* HOSeY(100) slab in P21/m, 10.3 Å film: hybrid DFT (HSE06) CBM depth below vacuum 2.54 eV
* SrAgTeF in P4/nmm, Sb substituting for Te, 1 in 8: r2SCAN+D3(BJ)-ATM (remark: doubtful) net magnetic moment of the simulation cell (spin only) 0.333 μ_B, maximum site-projected spin moment 0.089 μ_B
* Cu2NiSb2Sn2 in Cm: DFT (r2SCAN) (remark: doubtful: it includes the strain energy of another functional's geometry) enthalpy of mixing ΔH_mix from the R-3m end members NiCu2Sn4 and NiCu2Sb4 17.20 meV atom⁻¹
* Co2Hf in Fd-3m, Co_Hf⁰ center, 24-atom cell: DFT (r2SCAN) DOS within ~0.4 eV of EF 0.856 states/eV per atom, spin polarisation in the vicinity of the Fermi level -42.04 %, net magnetic moment of the simulation cell (spin only) 19.96 μ_B, maximum site-projected spin moment 1.764 μ_B